Simulation summary

single Zn adatom on clean tetragonal W$_{2}$N(001) (β-Mo$_{2}$N structure), unreacted with the surface; r2SCAN+rVV10 (remark: this method missed its lab check; the program warned about an electronic state; the slab's magnetism may be an artefact; the surface is metastable, as it has a lower form); binding energy relative to the free atom (positive = bound): 2.11 eV